Computed values

compound	space group	theory	remark	hole effective mass (harmonic mean over directions) [m_e]
LiNbO3-type ZnGeO3	R3c	TM	-	2.448
CaC2-III	C2/m	r²SCAN	doubtful	2.583